DFT results

Q: What does hybrid DFT (HSE06) give for a defect pair of the O interstitial and the N interstitial in 4H-CSi (remark: N_i–O_i can rearrange into a lower defect; shallow levels aren't counted)?
A: The highest charge state in which the defect is stable is 2 e and the lower limit of the stable charge-state range is -1 e.

Task: estimate the hybrid DFT (HSE06) result for a defect pair of the N interstitial and substitutional C in c-Si (remark: shallow levels aren't counted).
Answer: highest charge state in which the defect is stable 1 e and lower limit of the stable charge-state range -1 e

Task: estimate the hybrid DFT (HSE06) result for a defect pair of Zr at the Hf position and Lu at the Hf position in monoclinic HfO$_2$ (P2$_1$/c) (remark: shallow levels aren't counted).
Answer: highest charge state in which the defect is stable 1 e and lower limit of the stable charge-state range -1 e

Task: estimate the hybrid DFT (HSE06) result for Al on Ga's site next to interstitial H in wurtzite GaN (P63mc) (remark: shallow levels aren't counted).
Answer: highest charge state in which the defect is stable 1 e and lower limit of the stable charge-state range -1 e